Computed values

Formula	Symmetry	System	Theory	Unit-cell edge length a [Å]	Cell parameter along the b axis [Å]	c-axis length [Å]	Mean dopant–neighbour distance over the 6 closest atoms [Å]	Lattice volume change on a per-atom basis [%]
Ge3Se2Te	P2_1/m	Te-site As, 1 in 8	PBEsol	6.853	3.941	10.62	2.773	-1.996